Crystal; Symmetry; System; Theory; Remark; Result
Sc5NiAg4; -; (110) film, about 9 Å thick (on the ordered crystal's own axes), with Au for the outermost Ag; HSE; -; work function 3.42 eV
Fr₃Ag₃Sb₂; R3̄m; Cd_Ag, 1 of 12 replaced; r²SCAN; doubtful; substitution energy 0.65 eV
Ca₂SCl₂; R3̄m; -; MACE-MPA-0+D3(BJ) (machine-learned potential); -; volume 25.4 A^3/atom
V₂OH₄; C2/m; -; PET-OMat-S (machine-learned potential); -; bulk modulus 74 GPa
MgPt₂Ni; I4/mmm; (100) surface plane, 5.9-Å-thick slab; GGA-PBEsol; -; "near-Fermi-level density of states (DOS, window half-width ≈ 0.2 eV) 0.994 states/eV per atom; degree of spin polarisation around EF -29.81 %; highest spin magnetic moment among all atomic sites 0.609 μB"
Ag₂Au₆Al; Immm; -; PET-OMAD-S (machine-learned potential); -; Debye temperature ΘD from the average sound velocity 170.1 K
Ti₅In₄Ga; P4/mmm; (110) surface plane, 4.1-Å-thick slab; HSE; -; near-Fermi-level density of states (DOS, window half-width ≈ 0.2 eV) 1.089 states/eV per atom
Mg₂YPd₃; P4/mmm; neutral Oᵢ, 24-atom host supercell; r2SCAN+D3(BJ); -; near-Fermi-level density of states (DOS, window half-width ≈ 0.4 eV) 0.357 states/eV per atom